Simulation summary

compound; space group; system; theory; remark; result
NbRhSi; Pnma; neutral antisite Si on the Rh sublattice (SiRh), 24-atom host supercell, chemical potentials taken from the elemental phases; PET-OMAD-S (machine-learned potential); -; E_f 1.29 eV
LaY2IrO7; Cmcm; -; r²SCAN-L; -; net spin moment 0.18 μB per atom
Co2PtRh12; I4/m; -; r2SCAN; -; calculated electronic band gap 0.00 eV
BaZrF6; Cmme; Br substituting for F (3-fold site), 1 in 24; ωB97X; -; "calculated largest energy gap near the Fermi level 11.64 eV; calculated E_LUMO − E_HOMO 11.64 eV"
Hf3Zr3RuS; P1; -; HSE06; doubtful: it includes the strain energy of another functional's geometry; formation energy per atom -0.51 eV per atom
TiRhCoIn; I-4m2; substitutional Ni impurity at the Co site (NiCo), 1 out of 8; PBEsol; -; substitution energy -0.05 eV
AgPdZnSi2; C2; -; PET-OMAD-S (machine-learned potential); -; "Hill-averaged shear modulus GH 29.24 GPa; modulus of elasticity (Hill average) 80.55 GPa; enthalpy of mixing ΔH_mix from the C2/m end members Pd2ZnSi2 and Ag2ZnSi2 13.44 meV per atom; νH 0.377; longitudinal wave velocity of the polycrystalline aggregate 4.688 km/s; transverse elastic wave velocity in the polycrystal 2.081 km/s"
TiVGe; I4/mmm; (001) surface, 6.9 Å film; r²SCAN+D3(BJ); -; surface formation energy 2.10 J/m^2